Simulation summary

formula  system  functional  remark  result
near-surface B out-diffusion in Cu(110)  boron at 1.8 atoms/nm², resurfacing from the most favorable site at most 2.15 Å deep to the most favorable surface site  BEEF-vdW + harmonic transition-state theory on rescaled rev-vdW-DF2 geometries and vibrations  not checked against measurements; a host atom moved far off its site; the saddle leads to a state with a displaced host atom  log10 of the rate coefficient in 1/s at 200 °C 10.1; log10 of the rate coefficient in 1/s at 300 °C 10.6; log10 of the rate coefficient in 1/s at 400 °C 10.9
inward diffusion of F at the Ni/Si-terminated NiSi(111) surface  axes b < a < c, 1.3 F atoms/nm², from its most stable site on the surface to that up to 2.15 Å deep  r2SCAN+rVV10 + harmonic transition-state theory on rescaled rev-vdW-DF2 geometries and vibrations  not checked against measurements; a whole plane shifted sideways, so it may depend on the slab's size; the saddle leads to a state with a displaced host atom  log10 of the rate coefficient in 1/s at 200 °C -28.9; log10 of the rate coefficient in 1/s at 300 °C -21.6; log10 of the rate coefficient in 1/s at 400 °C -16.5
outward diffusion of C at the Al-terminated γ-TiAl(110) surface  indices of the four-atom cell, 1.5 C atoms/nm², from its most stable site up to 2.15 Å deep to that on the surface  RPBE + harmonic transition-state theory on rescaled rev-vdW-DF2 geometries and vibrations  not checked against measurements  log10 of the rate coefficient in 1/s at 200 °C -10.3; log10 of the rate coefficient in 1/s at 300 °C -6.2; log10 of the rate coefficient in 1/s at 400 °C -3.3
Si$_{32}$P$_4$O$_{74}$ model of phosphosilicate glass with one phosphorus atom per eight silicon atoms  reaction Si-O + CH3OH → Si-OCH3 + H-O of one molecule with one Si-O bond, one site selected for low TS energy, d(Si–O) = 1.63 Å, ∠Si–O–P = 155°, attacked Si with 4 O neighbors, leaving O with 1 P and 1 Si  transition-state theory on r2SCAN+rVV10  not checked against measurements; the glass is a bond-switching model; may be several orders of magnitude too high; rough, as the saddle's unstable mode wasn't resolved; no tunnelling or back reaction  common logarithm of the rate constant in s⁻¹ at T = 25 °C, given a molecule neighboring the bond 1.1; lg r at 25 °C (reaction frequency r per bond in s⁻¹, gas uptake equilibrated at 1 bar) -1.1
inward transport of atomic fluorine at the ZrSi$_2$ (021) facet terminated by silicon  lattice axes ordered c < a < b, the least strongly bound of 4.9 F/nm² adsorbed atoms (3 per cell), the others staying on the surface, from its preferred surface site down to its preferred site in the top 2.58 Å  rev-vdW-DF2 + harmonic transition-state theory  not checked against measurements; the saddle leads to a state with another adatom moved  log10 of the rate coefficient in 1/s at 200 °C -25.1; log10 of the rate coefficient in 1/s at 300 °C -18.6; log10 of the rate coefficient in 1/s at 400 °C -14.0
inward transport of atomic carbon at the ScSi (010) facet terminated by scandium  axes c < a < b, 1.7 C atoms/nm², from its most stable site up to 2.15 Å deep to that 2.15 to 4.3 Å deep  rev-vdW-DF2 + harmonic transition-state theory  not checked against measurements; a host atom moved far off its site  log10 of the rate coefficient in 1/s at 200 °C -5.2; log10 of the rate coefficient in 1/s at 300 °C -2.1; log10 of the rate coefficient in 1/s at 400 °C 0.0
non-crystalline Nb$_2$O$_5$  reaction Nb-O + NH3 → Nb-NH2 + H-O of one molecule with one Nb-O bond, at one Nb–O–Nb linkage of 110°, 1.86 Å breaking bond selected for a low-energy final state, target Nb bonded to 5 O, leaving O to 2 Nb  transition-state theory on r2SCAN+rVV10  not checked against measurements; a learned potential made the glass; other bonds change too; the search is unsure in glasses with a metal; the attacked bond doesn't fully break; no tunnelling or back reaction  common logarithm of the rate constant in s⁻¹ at T = 400 °C, given a molecule neighboring the bond 5.1; common logarithm of the rate constant in s⁻¹ at T = 900 °C, given a molecule neighboring the bond 8.3
outward diffusion of H at the Rh(100) surface  the most weakly bound atom of an adsorbed layer of 15.5 H atoms/nm² (9 per cell), with the others left on the surface, from its most stable site 2.15 to 4.3 Å deep to that up to 2.15 Å deep, no tunneling  rev-vdW-DF2 + harmonic transition-state theory  not checked against measurements  log10 of the rate coefficient in 1/s at 200 °C 7.0; log10 of the rate coefficient in 1/s at 300 °C 8.0; log10 of the rate coefficient in 1/s at 400 °C 8.7
outward diffusion of C at the Si/Ti-terminated Ti5Si3(0001) surface  2.1 C atoms/nm², from its most stable site 2.15 to 4.3 Å deep to that up to 2.15 Å deep  RPBE + harmonic transition-state theory on rescaled rev-vdW-DF2 geometries and vibrations  not checked against measurements  log10 of the rate coefficient in 1/s at 200 °C -21.3; log10 of the rate coefficient in 1/s at 300 °C -15.3; log10 of the rate coefficient in 1/s at 400 °C -11.1
porous carbon-doped oxide (SiCOH) with a methyl-to-silicon ratio of 2:3 (Si$_{27}$C$_{18}$O$_{45}$H$_{54}$ supercell)  reaction Si-O + H2S → Si-SH + H-O of one molecule with one Si-O bond, a single typical 1.62 Å bond between the attacked Si (bound to 3 O, 1 C) and the leaving O (bound to 2 Si, bond angle 141°)  transition-state theory on r2SCAN+rVV10  not checked against measurements; the glass is a bond-switching model; may be several orders of magnitude too high; rough, as the saddle's unstable mode wasn't resolved; no tunnelling or back reaction  common logarithm of the rate constant in s⁻¹ at T = 25 °C, given a molecule neighboring the bond -24.5; lg r at 25 °C (reaction frequency r per bond in s⁻¹, gas uptake equilibrated at 1 bar) -26.1